Simulation summary

zinc-blende AlAs (F$\bar{4}$3m), zinc atom occupying an aluminum lattice site, charge -1, atom: Al with 4 As at 2.43 to 2.47 Å, 4.0 Å from the defect | r2SCAN | ground-state partial charge on aluminum from Bader analysis: 2.02 e | shift in the QTAIM atomic charge of Al from its value in the defect-free crystal: 0.00 e
chlorine-terminated (101) surface of α-cristobalite SiO$_{2}$ with 4.9 Cl atoms/nm², Al atom (in C2H6Al; bonded to 2 C, and to Cl of the surface) of reacted AlMe3 (split into C2H6AlCl (with Cl from the slab, with no bond to the surface) and CH3 (on Si)), at a coverage of 0.61/nm² | r2SCAN on r2SCAN+rVV10 geometries (remark: other products may be lower) | initial-state Bader charge of Al (no core hole): 2.28 e | Bader atomic charge q(Al) in the core-hole final state, hole charge counted: 2.31 e | increase in the adsorbate's Bader electron population with the core hole (an overestimate of the charge transfer): 0.36
amorphous InGaZnO4 with 6.9 OH per nm², Al atom (in AlCl; bonded to Cl, and to 3 O of the surface) of the adsorbed product of the step O-H* + O-AlCl2* → (O)2AlCl* + HCl (earlier: AlCl3 monomer binds at O-H and loses Cl as HCl), coverage 0.86 per nm² | r2SCAN on r2SCAN+rVV10 geometries (remark: one small patch, and a learned potential made the glass; the surface is metastable, as it has a lower form; the product may have lower forms) | initial-state Bader charge of Al (no core hole): 2.45 e | Bader atomic charge q(Al) in the core-hole final state, hole charge counted: 2.83 e | increase in the adsorbate's Bader electron population with the core hole (an overestimate of the charge transfer): 0.44
adsorbate-free Al (111) facet, surface Al atom (bonded to 6 Al, and to 2 Co of the adsorbate; 0.7 Å above the adsorbate-free surface's top heavy atom) beside the adsorbed product of the step CCTBA → CO* + C11H10Co2O5* (CCTBA dissociates at its Co-C bond), at a coverage of 0.91/nm² | r2SCAN on r2SCAN+rVV10 geometries (remark: the product may have lower forms) | initial-state Bader charge of Al (no core hole): 0.39 e | Bader atomic charge q(Al) in the core-hole final state, hole charge counted: -0.78 e
clean surface of Al$_{2}$O$_{3}$ in the amorphous phase, surface Al atom (bonded to 3 O, and to N of the adsorbate; 0.2 Å below the adsorbate-free surface's top heavy atom) beside intact adsorbed NH3, at a coverage of 0.90/nm² | r2SCAN on r2SCAN+rVV10 geometries (remark: one small patch, and a learned potential made the glass) | initial-state Bader charge of Al (no core hole): 2.46 e | Bader atomic charge q(Al) in the core-hole final state, hole charge counted: 2.92 e
hydroxylated rutile SnO$_{2}$(110), 4.7 OH_t and 4.7 OH_b per nm², Al atom (in C2H6Al; bonded to 2 C, and to 2 O of the surface) of the adsorbed product of the step O-H* + AlMe3 → O-AlMe2* + CH4, at a coverage of 0.78/nm² | r2SCAN on r2SCAN+rVV10 geometries (remark: the product may have lower forms) | initial-state Bader charge of Al (no core hole): 2.36 e | Bader atomic charge q(Al) in the core-hole final state, hole charge counted: 2.55 e | increase in the adsorbate's Bader electron population with the core hole (an overestimate of the charge transfer): 0.27
monoclinic ZrO2 (P21/c), Al on Zr's site next to Al on Zr's site, charge 0, atom: Al with 6 O at 1.84 to 2.20 Å, part of the defect | r2SCAN | ground-state partial charge on aluminum from Bader analysis: 2.51 e
F/AlN(0001) at θ = 0.75 F per surface Al, surface Al atom (bonded to 3 N, and to O of the adsorbate; 1.9 Å below the adsorbate-free surface's top heavy atom; one of 2 alike) beside intact adsorbed acetic acid, at a coverage of 1.00/nm² | r2SCAN on r2SCAN+rVV10 geometries (remark: the slab has an unscreened polarization field; a bond of the surface opens) | initial-state Bader charge of Al (no core hole): 2.41 e | Bader atomic charge q(Al) in the core-hole final state, hole charge counted: 2.73 e | spread of the Al 2p3/2 initial-state shifts across like atoms (highest minus lowest): 0.15 eV
α-quartz GeO$_{2}$, fluorine–aluminum complex ($\mathrm{F_{O}}$–$\mathrm{Al_{Ge}}$), charge 0, atom: Al with 3 O at 1.70 to 1.72 Å and 1 F at 1.87 Å, part of the defect | r2SCAN | ground-state partial charge on aluminum from Bader analysis: 2.50 e
Ru(0001) surface with a monolayer of hydrogen adsorbed at fcc hollow sites, Al atom (bonded to 3 N, and to Ru of the surface) of intact adsorbed Al(NMe2)3, at a coverage of 0.99/nm² | r2SCAN on r2SCAN+rVV10 geometries (remark: a bond of the surface opens) | initial-state Bader charge of Al (no core hole): 2.37 e | Bader atomic charge q(Al) in the core-hole final state, hole charge counted: 2.29 e | increase in the adsorbate's Bader electron population with the core hole (an overestimate of the charge transfer): 1.00
wurtzite GaN, zinc–aluminum complex ($\mathrm{Zn_{Ga}}$–$\mathrm{Al_{Ga}}$), charge -1, atom: Al with 4 N at 1.85 to 1.91 Å, part of the defect | r2SCAN | ground-state partial charge on aluminum from Bader analysis: 2.41 e
4H-SiC (P63mc), Al on Si's site next to Cl on C's site, 4H polytype, charge +2, on the Si site with 4 C at 1.88 to 1.89 Å and the C site with 4 Si at 1.89 Å, atom: Al with 3 C at 1.91 Å and 1 Cl at 2.38 Å, part of the defect | r2SCAN | ground-state partial charge on aluminum from Bader analysis: 2.31 e
cubic NiSi$_{2}$ (Fm$\bar{3}$m), migration of the aluminum interstitial | r2SCAN | Bader charge on Al at the saddle point: 2.15 e | transition-state aluminum magnetic moment: 0 Bohr magnetons | relaxation volume at the saddle point: 20.6 Å³ | closest Al-Ni contact in the saddle-point configuration: 2.35 Å | closest Al-Si contact in the saddle-point configuration: 2.37 Å